First-principles data

At the r2SCAN+rVV10 level, the removal of one surface atom as WO2F2(g) on W(110)-(2×1)-O (0.5 ML, threefold hollow sites) after adsorption of 10.6 F atoms/nm² (surface area of 1.13 nm² per cell) (remark: not checked against measurements; a rebuilt layer, which a real surface needn't reach; an upper bound) shows a removal energy at the easiest site found, with any ligands taken from the surface of 3.41 eV.
According to rev-vdW-DF2//r2SCAN+rVV10, the removal of one surface atom as SiBr(g) on 4H-SiC(11-20) + 0.9 HBr/nm² (adsorbed on the bare surface) (surface area of 1.07 nm² per cell) (remark: not checked against measurements; an upper bound) has a removal energy at the easiest site found, with any ligands taken from the surface of 8.16 eV.
According to RPBE//r2SCAN+rVV10, the removal of one surface atom as SiBr4(g) on Si(111)-(2×2) with adatoms and rest atoms, originally bare, with an adsorbed HBr density of 5.9 nm⁻² (surface area of 1.53 nm² per cell) (remark: not checked against measurements; a rebuilt layer, which a real surface needn't reach; an upper bound) has a removal energy at the easiest site found, with any ligands taken from the surface of 1.40 eV.
According to RPBE//r2SCAN+rVV10, the removal of one surface atom as AuCl3(g) on Cl-adsorbed Au(111) (θ = 10.3 Cl/nm², initially adsorbate-free surface) (surface area of 0.87 nm² per cell) (remark: not checked against measurements; a rebuilt layer, which a real surface needn't reach; an upper bound) has a removal energy at the easiest site found, with any ligands taken from the surface of 0.66 eV.
According to r2SCAN+rVV10, the removal of one surface atom as ZrBr4(g) on rearranged form of bare monoclinic ZrO2(001), after replacing 2.8 O per nm² by 2 Br each (1.07 nm² cell) (remark: not checked against measurements; a rebuilt layer, which a real surface needn't reach; an upper bound) has a removal energy at the easiest site found, with any ligands taken from the surface of 4.30 eV.
At the r2SCAN+rVV10 level, the removal of one surface atom as IrO2(g) on O-adsorbed Ir(111) (θ = 11.8 O/nm², initially adsorbate-free surface) (surface area of 0.76 nm² per cell) (remark: not checked against measurements; a rebuilt layer, which a real surface needn't reach; an upper bound) shows a removal energy at the easiest site found, with any ligands taken from the surface of 5.01 eV.
At the rev-vdW-DF2//r2SCAN+rVV10 level, the removal of one surface atom as CuBr(g) on initially bare Cu2O(111), after adsorbing 9.7 HBr per nm² (1.24 nm² cell) (remark: not checked against measurements; a rebuilt layer, which a real surface needn't reach; an upper bound) shows a removal energy at the easiest site found, with any ligands taken from the surface of 2.35 eV.
According to rev-vdW-DF2//r2SCAN+rVV10, the removal of one surface atom as GeCl2(g) on mixed H/Cl-terminated Ge(110), made from the one-H-per-top-Ge-atom surface by replacing 4.4 H per nm² with Cl (surface area of 1.36 nm² per cell) (remark: not checked against measurements; an upper bound) has a removal energy at the easiest site found, with any ligands taken from the surface of 2.64 eV.